Computed values

Ra2LuPaO6 in Fm-3m
functional: HSE
calculated least direct gap: 5.43 eV

Ca(SCN)2 in Pm
functional: HSE
calculated least direct gap: 4.54 eV

KClF4 in I4/mcm
functional: HSE
calculated least direct gap: 5.81 eV
density: 2.40 g/cm³

Pb3TeSe2 in P-3m1, trigonal
functional: HSE
calculated least direct gap: 0.87 eV

BS in Pnnm, orthorhombic
functional: HSE
calculated least direct gap: 3.18 eV

AsPS3 in C2, monoclinic
functional: HSE
calculated least direct gap: 2.71 eV

cesium tantalum sulfide (CsTaS3) in P63mc, hexagonal
functional: HSE
calculated least direct gap: 1.06 eV

WTeO6 in P312
functional: r²SCAN
calculated least direct gap: 2.82 eV